Simulation summary

DFT-HSE06 run on B2 C1 S3 Zr6 [C2/m], (100) face, 22.5 Å thick layer finished: calculated band gap = 0.00 eV